- Ga2Al5Sb7 (I-4m2, no. 119), neutral antimony vacancy (site 4 of 4), 28-atom supercell, referenced to the pure elements: SG4 (remark: doubtful: it includes the strain energy of another functional's geometry) formation energy 2.9 eV
- TiSn3S3Se5 (Pm), sheet, 1 layer: rVV10 (remark: doubtful) conduction band minimum below the vacuum level 6.0 eV
- BaCu3O4 (Cmmm, no. 65), arsenic at the copper position (site 2 of 2), 1/12 substitution: MACE-MPA-0 (machine-learned potential) substitutional energy -1.0 eV
- Al2SiS (I-42d), Zn substituting for Al, 1 in 32: HSE (remark: doubtful) calculated largest gap near E_F 0.753 eV
- K2LaO6I (Fm-3m), neutral O vacancy, 40-atom cell, from the pure elements: GGA-PBEsol formation energy 2.3 eV
- Au2HgSiSTe2Se (Cm, no. 8): PBEsol+D3 (remark: doubtful: it includes the strain energy of another functional's geometry) enthalpy of formation -0.1 eV atom⁻¹
- CdO (P63/mmc, no. 194): WC electronic DOS in a window of about ±0.2 eV centered on the Fermi energy 0.160 states/eV per atom, average Fermi velocity 1.707 10⁵ m/s
- HfNbCSn, (10-10) film, ~8 Å thick, outermost Sn replaced by Pb: HISS electronic DOS in a window of about ±0.2 eV centered on the Fermi energy 0.491 states/eV per atom
- ZnMoO4 (C2/m), Cl substituting for O (site 3 of 5), 1 in 16: HSE substitutional energy 2.2 eV
- Mg2RhNiSb2 (Ibam, no. 72), (010) face, thickness t = 6.2 Å: r²SCAN specific surface energy 0.7 J/m²
- Ta5WCN5 (Pm, no. 6): r2SCAN+SOC electronic DOS in a window of about ±0.4 eV centered on the Fermi energy 0.145 states/eV per atom
- W2RhCo (I4/mmm, no. 139), aluminum at the cobalt position, 1/8 substitution: r²SCAN electronic DOS in a window of about ±0.4 eV centered on the Fermi energy 0.580 states/eV per atom
- Na2AcBiSe4 (P2/m), Ba substituting for Ac, 1 in 4: PET-MAD-S 1.6 (machine-learned potential) substitutional energy 0.7 eV
- TiSn2S2Se4 (P-3m1, no. 164), zirconium at the titanium position, 1/4 substitution: rMS-RPBEl (remark: doubtful: it includes the strain energy of another functional's geometry) substitutional energy -0.8 eV
- Ca2Pd2Cu (Fdd2, no. 43): HSE electronic DOS in a window of about ±0.2 eV centered on the Fermi energy 0.301 states/eV per atom
- Sc4Zn3Si (R-3m): GGA-PBEsol (remark: without LO-TO splitting) highest phonon wavenumber at q = 0 (without LO–TO splitting) 308 cm⁻¹
- Mg7Sc (I4/mmm, no. 139), neutral scandium vacancy, 72 atoms/cell: r²SCAN average outward movement of the atoms coordinating the defect site -0.038 Å, displacement d_max of the most displaced host atom 0.048 Å
- In4Ga3AlP8 (Pm, no. 6), neutral gallium vacancy (site 2 of 3), 32 atoms/cell: DD-RSH-CAM calculated energy gap between occupied and unoccupied states 0.000 eV
- Fe11Si5 (Pm-3m, no. 221), nickel at the iron position (next to 3 Fe and 5 Si), 1/22 substitution: mBEEF (remark: doubtful: it includes the strain energy of another functional's geometry) substitutional energy -0.6 eV
- FeRh2Al8, (001) film, ≈11-Å-thick layer, indices in the ordered crystal's lattice basis: HSE (remark: not the ground state; doubtful) spin polarization P close to the Fermi level 4.70 %
- ZrPdSi (Pnma, no. 62), scandium at the zirconium position, 1/8 substitution: r²SCAN substitutional energy 0.1 eV
- ReCr2O6 (P42/mnm, no. 136), (001) face, thickness t = 9.0 Å: HISS net magnetization 0.8 μB/atom
- Y3PdAg2 (P-3m1), (11-20) surface, 5.0 Å film: r²SCAN work function Φ 3.1 eV
- BaSrGe2N4 (I-4): MACE-MPA-0 (machine-learned potential) incompressibility 110 GPa
- YLuSi2 (Pm, no. 6): optPBE-vdW calculated VBM–CBM gap 0.0 eV
- Y2ZnGeN4 (Pm, no. 6), carbon at the nitrogen position (next to 2 Ge), 1/16 substitution: DFT-LDA (remark: doubtful: it includes the strain energy of another functional's geometry) substitutional energy 3.6 eV
- VMo4 (R-3m): HISS electronic DOS in a window of about ±0.4 eV centered on the Fermi energy 0.371 states/eV per atom
- HfPdCuGa (F-43m, no. 216): PET-OMAD-S (machine-learned potential) enthalpy of formation -0.5 eV atom⁻¹
- Cu3SbSe4 (I-42m), Na substituting for Cu (site 2 of 2), 1 in 12: MS-PBEl electronic DOS in a window of about ±0.4 eV centered on the Fermi energy 0.328 states/eV per atom
- triclinic CaGe2O5, bromine at the oxygen position (site 1 of 5), 1/20 substitution: DFT-LDA (remark: doubtful: it includes the strain energy of another functional's geometry) substitutional energy 5.6 eV
- Hf3P (Cmcm): HSE electronic DOS in a window of about ±0.4 eV centered on the Fermi energy 0.419 states/eV per atom
- ZrMoSi (Pnma, no. 62): r²SCAN enthalpy of formation -0.8 eV atom⁻¹